First-principles data

Task: estimate the PBE+D3 result for the (010) surface of InGa3As3Sb (Cm) (10.4 Å thick film).
Answer: electron affinity χ 4.1 eV